Calculated properties

formula  theory  remark  result
the reaction SiHF2* → SiF2* + H* on Si-terminated HfSi(210) (axes b < c < a)  harmonic transition-state theory on optB88-vdW//rev-vdW-DF2  the same calculation in rev-vdW-DF2 missed its lab check on barriers  200 °C forward rate constant, log10(k/s⁻¹) 9.5; 300 °C forward rate constant, log10(k/s⁻¹) 10.1; 400 °C forward rate constant, log10(k/s⁻¹) 10.5; log10 k_b (s⁻¹ per site, unit coverages) at 300 °C 11.2
reaction Hf(CH3OH)(MeCp)2N* → Hf(MeCp)2N* + CH3OH* on Hf/N-terminated HfN(100)  harmonic transition-state theory on optB88-vdW//rev-vdW-DF2  the same calculation in rev-vdW-DF2 missed its lab check on barriers  200 °C forward rate constant, log10(k/s⁻¹) 11.7; 300 °C forward rate constant, log10(k/s⁻¹) 11.8; 400 °C forward rate constant, log10(k/s⁻¹) 11.8